gaseous IrOBr2 (name: dibromooxoiridium) was studied in binary-encounter-Bethe (BEB) theory on Hartree-Fock orbitals with an ωB97M-V threshold (remark: not checked against measurements; its ionization threshold is unsure; Hartree-Fock's electronic state may differ from DFT's), where its k_ion (Maxwellian electrons, kBT = 2 eV) equals 2.5e-16 m³/s, its k_ion (Maxwellian electrons, kBT = 3 eV) equals 2.3e-15 m³/s, its k_ion (Maxwellian electrons, kBT = 5 eV) equals 1.6e-14 m³/s and its k_ion (Maxwellian electrons, kBT = 10 eV) equals 8.8e-14 m³/s.